First-principles data

Within r2SCAN meta-GGA, Na interstitial at the C-core 90° basal Shockley partial dislocation in SiC in P6_3mc (4H polytype, Burgers vector 1/3⟨1-100⟩, line along ⟨11-20⟩, glide plane (0001), core structure: glide set, with the single-period reconstruction, one defect per 12.3 Å of line) is found to have a distance from Na to its nearest atom (at the core, charge +1) of 2.19 Å, a Löwdin charge of Na (at the core, charge +1) of 0.81 e, a distance of its best site from the core's centre (charge +1) of 2.6 Å and an excess Voronoi volume of its best site in the clean core (charge +1) of 1.1 %.